According to vdW-DF-cx, Sr$_8$Zn$_6$SF$_{27}$ (P$\bar{6}$) has a maximum atom-resolved spin moment of 0.761 μB.
According to DFT (PBEsol), forsterite (Mg$_2$SiO$_4$) has a computed energy gap of 4.71 eV. When it is measured, the optical gap is 7.5 eV (forsterite, single crystal, onset of absorption, possibly excitonic, band gap may be higher, optical transmission).
At the hybrid DFT (HSE06) level, Y$_{Sc}$ (q = 0) (site 2 of 2) in YScN$_2$ (P2/m) (24-atom cell, from the pure elements) (remark: doubtful: it includes the strain energy of another functional's geometry) shows a formation energy E$_f$ of 0.65 eV.
At the DFT (r2SCAN) level, V$_{F}$ (q = 0) (1-fold site) in ThTl$_2$F$_6$ (P$\bar{6}$2m) (27-atom cell, from the pure elements) shows a formation energy E$_f$ of 5.60 eV.
According to optB86b-vdW, Hf$_3$Rh$_2$NiGa$_3$ (P31m) has a density of states N(E) averaged over approximately E$_F$ ± 0.4 eV of 0.503 states/eV per atom.
At the r2SCAN+rVV10 level, a sheet of NbW$_2$S$_3$Te$_3$ (Cm) (3 layers) shows a computed energy gap of 0.00 eV.
At the DFT (r2SCAN) level, Hf$_2$Nb$_2$Ta$_3$TiC$_8$ (P1) shows a density of states N(E) averaged over approximately E$_F$ ± 0.4 eV of 0.291 states/eV per atom and a formation energy referenced to the C2/m phases of HfNbTi$_2$C$_4$ and HfNbTa$_2$C$_4$ of -12.74 meV atom⁻¹.
At the PET-OMat-S (machine-learned potential) level, a neutral Nb vacancy (next to 4 Ge, 2 Nb, 4 Si and 2 Ti) in Ti4Nb4Si5Ge3 (Pm) (32-atom cell, from the pure elements) shows a formation energy E$_f$ of 1.38 eV.
At the HISS level, corundum-type Ga$_2$O$_3$ shows a computed E$_g$^dir of 6.073 eV. Experiment gives it a smallest direct gap of 5.3 eV (α (corundum)).
According to DFT (PBEsol), a (11$\bar{2}$0) slab of Rh$_3$Cu (P$\bar{6}$m2) (5.3 Å film) has a specific surface energy of 2.67 J m⁻².
At the DFT (PBEsol) level, a (0001) slab of La$_2$Pd$_6$Al (R$\bar{3}$m) (17.4 Å film) shows a work function of 4.37 eV.
According to DFT (PBEsol), N$_{i}$ (q = 0) in GaAlBN$_3$ (Cmc2$_1$) (24-atom cell) has a computed widest gap in the density of states around E$_F$ of 2.454 eV and a computed ε(lowest unoccupied) − ε(highest occupied) of 0.353 eV.
At the SevenNet-0 (machine-learned potential) level, Sn substituting for Ta in monoclinic LaTaO4 (P21/c) (1 in 4) shows a ΔE$_{sub}$ of 6.00 eV.
At the DFT (PBEsol) level, a (10$\bar{1}$0) slab of Ru$_3$Co$_2$ (P$\bar{3}$m1) (6.8 Å film) shows a nearest-neighbor distance averaged over all atoms of 2.475 Å, a film thickness (nucleus to nucleus) of 5.268 Å and a minimum nearest-neighbour distance of 2.375 Å.
At the DFT (PBEsol) level, TiIrZnGa (F$\bar{4}$3m) shows a reciprocal of the direction-averaged inverse hole effective mass of 0.491 m_e.
According to DFT (PBEsol), Sn$_{P}$ (next to 2 Al and 2 B) in Al$_3$BP$_3$As (Pmm2) (1 in 12) (remark: doubtful: the moment doesn't fit the electron count, so bands are partly filled on this k-mesh) has a cell spin magnetic moment of 0.532 μB and a maximum atom-resolved spin moment of 0.062 μB.
According to r2SCAN+D3(BJ), Se$_{I}$ (site 3 of 6) in MgI$_2$ (P3m1) (1 in 24) has an a-axis lattice constant of 4.156 Å, a lattice parameter c of 20.61 Å, an average distance from the dopant site to its 3 nearest neighbors of 2.649 Å and a relative change in mean atomic volume of -0.514 %.
At the r2SCAN+rVV10 level, V$_{O}$ (q = 0) in cubic double perovskite Ba$_2$ZnReO$_6$ (40-atom cell) shows a computed widest gap in the density of states around E$_F$ of 1.472 eV and a computed ε(lowest unoccupied) − ε(highest occupied) of 0.000 eV.
At the DFT (r2SCAN) level, ZrMnPt$_2$ (I4/mmm) shows a computed energy gap of 0.00 eV.
At the PET-MAD-S 1.6 (machine-learned potential) level, a (1 0 0) slab of KPbF$_2$Br (Cmcm) (5.9 Å film) shows a specific surface energy of 0.33 J m⁻².
According to HSE06+D3(BJ), SnTiNb2S8 (C2) has a computed energy gap of 0.00 eV.
According to DFT (PBEsol), a (10$\bar{1}$1) slab of NiSnO$_3$ (R$\bar{3}$) (8.6 Å film) has an ionisation energy of 5.99 eV.
According to BLYP, O$_{i}$ (q = 0) in NaHCN$_2$ (Pbcm) (40-atom cell, from the pure elements) (remark: doubtful: it includes the strain energy of another functional's geometry) has a formation energy E$_f$ of 0.54 eV.
According to TM, KRhTe$_2$ (P$\bar{3}$m1) (remark: doubtful: it includes the strain energy of another functional's geometry) has an E$_f$ of -0.66 eV/atom.